Calculated properties

With r²SCAN, we obtain for F at the (20-21)[1-210] symmetric tilt grain boundary in hcp Ru (substituting for Ru 0.8 Å from the boundary plane, one solute atom per 0.72 nm²) (remark: this method missed its lab check) an energy of the segregated solute minus that of the solute on a substitutional site in bulk Ru of -1.36 eV.